Computed values

formula & case & method & remark & result \\
\hline
reaction Mo(CH3NCH2)* → Mo* + CH3NCH2* on Mo/Si-terminated tetragonal MoSi2(110) & - & harmonic transition-state theory on r²SCAN+rVV10//rev-vdW-DF2 & the same calculation in rev-vdW-DF2 missed its lab check on barriers; the saddle has no imaginary mode on a rigid slab & log10 of the forward rate constant in s⁻¹ (200 °C) 4.1; log10 of the forward rate constant in s⁻¹ (300 °C) 5.5; log10 of the forward rate constant in s⁻¹ (400 °C) 6.4; log10 of the backward rate constant in s⁻¹ (300 °C, per site at unit coverages) 5.5 \\
Si(100)-(2×1), with one NH2 and one H on each dimer, and every NH2 on the same side of the row & surface Si atom (bonded to N and 2 Si, and to O of the adsorbate; 1.6 Å below the adsorbate-free surface's top heavy atom) beside reacted HCOOH (inserted into a surface Si-Si bond), coverage 0.85 per nm² & HSE06 ΔSCF on r²SCAN+rVV10 geometries & other products may be lower & core-level Si 2p3/2 binding energy (from the vacuum level of the adsorbate-free surface, calibrated to one measured line) 104.70 eV; core-level Si 2p3/2 binding-energy shift (relative to the substrate's own line) 1.34 eV \\
the reaction SiH3Cl* → SiH2Cl* + H* on Ni/Si-terminated NiSi(111) precovered with 6.9 Cl per nm² & 1.16 nm² cell & r²SCAN+rVV10//rev-vdW-DF2 & the same calculation in rev-vdW-DF2 missed its lab check on clean surfaces' barriers; any barrier to entering the layer is left out & energy of the transition state relative to the gas-phase reactant 0.19 eV \\
Co substituting for Al at the coincidence interface of Al-terminated θ-CuAl₂(001) with TiN(001) & one solute per 0.72 nm² of interface, lattice-matched at 1:4 surface cells with a 0° twist, mismatch strain of 0.3% and 0.3% taken up by TiN & DFT (r2SCAN) & not checked against measurements; an idealized interface, with no sites tried inside the TiN & segregation energy from a substitutional site in bulk CuAl2 (negative if bound) (most stable site) -0.77 eV \\
the aqueous cleavage of the Si-Si bond of Si(SiH3)(OH)2-SiH3 (a cluster model of silicon) by F⁻ & no further explicit waters, etchant at 1 mol/L, associative path & r²SCAN-D4/SMD//B3LYP-D4 & this method missed its lab check; with so few waters the barrier may be far off & Gibbs energy barrier at 25 °C (largest rise from the reactants or any minimum reached first) 21.7 kJ/mol; log10 of the Eyring rate per bond in s⁻¹ (25 °C, 1 mol/L of etchant) 9.0 \\
low quartz (SiO₂) & complex of a S-on-O substitution and a B-on-Si substitution, charge 0, spin 1/2, about C1 symmetry, nucleus: O with 2 Si at 1.61 Å, 3.19 Å from the atom with the most spin & r²SCAN on HSE06 geometries & in a test radical the isotropic part was over 25% off the all-electron value & isotropic ¹⁷O hyperfine coupling a -7.59 MHz; axial ¹⁷O hyperfine coupling b (A∥ = a + 2b) -2.34 MHz \\
gaseous Al(vinyl)2 & name: divinylaluminium & binary-encounter-Bethe (BEB) theory on G0W0 levels//ωB97X-D3(BJ) & not checked against measurements & electron-impact ionization rate coefficient (Maxwellian electrons, kT = 2 eV) 8.1e-16 m³/s; electron-impact ionization rate coefficient (Maxwellian electrons, kT = 3 eV) 5e-15 m³/s; electron-impact ionization rate coefficient (Maxwellian electrons, kT = 5 eV) 2.6e-14 m³/s; electron-impact ionization rate coefficient (Maxwellian electrons, kT = 10 eV) 1.2e-13 m³/s \\
the aqueous equilibrium [WO2(OH)2(H2O)2] + C7H6O3 ⇌ [WO(C7H4O3)(OH)2(H2O)] + 2 H2O & ligand, in any protonation state: salicylate & ωB97M-V/SMD//B3LYP-D4 with 12 explicit outer waters plus a DLPNO-CCSD(T) correction found without them & not checked against measurements, and ωB97M-V/SMD's mean absolute error on binding constants is 2.5 log units & log10 of the equilibrium constant at 25 °C 0.8 \\